Ti4Nb3N7 (C2/m), neutral Ti vacancy (site 2 of 2), 42-atom cell by DFT-r2SCAN => density of states within about 0.4 eV of the Fermi energy 0.351 states/eV per atom
PdMg$_{3}$Ca$_{2}$ (No. 166) by DFT-HSE06 => density of states within about 0.4 eV of the Fermi energy 0.474 states/eV per atom
NiRh$_{4}$ (No. 139), neutral C in an interstitial position ($\mathrm{C_{i}}$), 25-atom cell by r2SCAN+rVV10 => density of states within about 0.4 eV of the Fermi energy 1.292 states/eV per atom
Nb$_{4}$HfC$_{3}$ (No. 194), Zr substituting for Hf (ZrHf), 16.7% Zr by DFT-HSE06 => density of states within about 0.4 eV of the Fermi energy 0.392 states/eV per atom
Co$_{3}$Ir$_{3}$W$_{2}$ (No. 38), Ni substituting for Ir (NiIr) (site 1 of 2), 1 in 12 by DFT-PBEsol => density of states within about 0.4 eV of the Fermi energy 0.739 states/eV per atom, spin polarization near the Fermi level -1.31 %, total spin moment m$_{s}$ of the cell 4.291 μB, max. atomic spin moment m$_{s}$ 0.778 μB
Ge$_{3}$Si$_{2}$C (No. 156) by GFN1-xTB (tight binding) => density of states within about 0.4 eV of the Fermi energy 0.096 states/eV per atom
Cu3BiS4 (I-42m), neutral Bi vacancy, 32-atom cell by r2SCAN+SOC => density of states within about 0.4 eV of the Fermi energy 0.693 states/eV per atom
Ag5RhCo6Al4 (Fmm2) by HSEsol => density of states within about 0.4 eV of the Fermi energy 0.283 states/eV per atom, spin polarization near the Fermi level -4.90 %, max. atomic spin moment m$_{s}$ 2.108 μB
RhMoNbTa (No. 216), neutral Mo-on-Ta antisite (MoTa), 32-atom cell by DFT-r2SCAN => density of states within about 0.4 eV of the Fermi energy 0.824 states/eV per atom
Mg2Sc3Ag (P4/mmm), Li substituting for Ag, 25% Li by DFT-r2SCAN => density of states within about 0.4 eV of the Fermi energy 0.962 states/eV per atom
In$_{5}$CaO$_{8}$ (No. 216), Zn substituting for In (ZnIn) (4-fold site), 1 in 20 by optB88-vdW (remark: doubtful: the k-mesh, or the interpolation on it, may be too coarse) => density of states within about 0.4 eV of the Fermi energy 0.082 states/eV per atom
Ta2Ru3Co3 (P4mm), Pt substituting for Co (next to 4 Co, 4 Ru and 4 Ta), 1 in 12 by DFT-PBEsol => density of states within about 0.4 eV of the Fermi energy 1.059 states/eV per atom
In$_{3}$Cu$_{2}$Y$_{3}$ (No. 157) by DFT-HSE06 => density of states within about 0.4 eV of the Fermi energy 0.523 states/eV per atom
Fe3Ga2 (R-3m), Hg substituting for Ga, 1 in 14 by DFT-PBEsol => density of states within about 0.4 eV of the Fermi energy 0.707 states/eV per atom, spin polarization near the Fermi level -28.56 %, total spin moment m$_{s}$ of the cell 43.63 μB, max. atomic spin moment m$_{s}$ 2.316 μB
Al$_{5}$Mn (No. 182) by PBEsol+SOC => density of states within about 0.4 eV of the Fermi energy 0.427 states/eV per atom
Zr$_{2}$Hf$_{6}$N (No. 225), Mo substituting for Hf (MoHf), 1 in 24 by r2SCAN+SOC => density of states within about 0.4 eV of the Fermi energy 1.013 states/eV per atom
hcp Ti by r2SCAN-L => density of states within about 0.4 eV of the Fermi energy 1.260 states/eV per atom
gamma-AlTi, Ag substituting for Al (AgAl), 1 in 16 by DFT-HSE06 => density of states within about 0.4 eV of the Fermi energy 0.604 states/eV per atom
Bi$_{2}$InTi$_{5}$ (No. 15) by r2SCAN+SOC => density of states within about 0.4 eV of the Fermi energy 0.914 states/eV per atom
SnGe$_{3}$Si (No. 44), neutral Si-on-Ge antisite (SiGe) (site 3 of 6), 30-atom cell by TASK => density of states within about 0.4 eV of the Fermi energy 0.013 states/eV per atom
Co7NiSiGe3 (Pm) by DFT-r2SCAN => density of states within about 0.4 eV of the Fermi energy 0.652 states/eV per atom, spin polarization near the Fermi level -38.75 %, max. atomic spin moment m$_{s}$ 1.234 μB
Pd6SnSb2 (P-62m), neutral Pd vacancy (12-fold site), 27-atom cell by DFT (LDA) => density of states within about 0.4 eV of the Fermi energy 0.391 states/eV per atom
Ni$_{6}$Fe (No. 139), Li substituting for Ni (LiNi) (site 3 of 3), 16.7% Li by optB86b-vdW => density of states within about 0.4 eV of the Fermi energy 1.223 states/eV per atom, spin polarization near the Fermi level -42.80 %, total spin moment m$_{s}$ of the cell 5.043 μB, max. atomic spin moment m$_{s}$ 2.508 μB
Pt$_{6}$HfSc (No. 123), neutral H in an interstitial position ($\mathrm{H_{i}}$), 32-atom cell by DFT-PBEsol => density of states within about 0.4 eV of the Fermi energy 0.384 states/eV per atom
ZnNi$_{2}$La$_{2}$ (No. 71) by DFT-r2SCAN => density of states within about 0.4 eV of the Fermi energy 0.750 states/eV per atom
BaCaPt2Ga2 (P-3m1), neutral Ca vacancy, 24-atom cell by r2SCAN+SOC => density of states within about 0.4 eV of the Fermi energy 0.522 states/eV per atom
PtSeTe (No. 164), neutral Te-on-Se antisite (TeSe) (site 1 of 2), 36-atom cell by rVV10 => density of states within about 0.4 eV of the Fermi energy 0.385 states/eV per atom
GaIr$_{3}$La$_{2}$ (No. 166), neutral Ga-on-Ir antisite (GaIr), 24-atom cell by r2SCAN+D3(BJ)-ATM+SOC => density of states within about 0.4 eV of the Fermi energy 0.534 states/eV per atom
hP12-WB$_{2}$, Pd substituting for W (PdW), 6.25% Pd by DFT-HSE06 => density of states within about 0.4 eV of the Fermi energy 0.202 states/eV per atom
Cu$_{7}$Co$_{7}$Ru$_{2}$ (No. 156), Fe substituting for Co (FeCo) (site 6 of 7), 4.76% Fe by DFT-PBEsol => density of states within about 0.4 eV of the Fermi energy 0.842 states/eV per atom, spin polarization near the Fermi level -38.68 %, total spin moment m$_{s}$ of the cell 33.02 μB, max. atomic spin moment m$_{s}$ 2.611 μB
Ru$_{3}$TaB (No. 221), neutral Ru interstitial ($\mathrm{Ru_{i}}$), 40-atom cell by DFT-PBEsol => density of states within about 0.4 eV of the Fermi energy 0.420 states/eV per atom
Bi$_{8}$Pd$_{3}$Pt (No. 148) by DFT-PBEsol => density of states within about 0.4 eV of the Fermi energy 0.447 states/eV per atom